Calculated properties

| Formula | Symmetry | Case | Theory | Energy relative to the unstrained cell [meV/atom] | Mean in-plane stress, positive in tension [GPa] |
|---|---|---|---|---|---|
| Ti2VC3 | Immm | +1% biaxial strain in the (100) plane, other dimensions held | PET-OMAD-S (machine-learned potential) | 3.467 | 5.901 |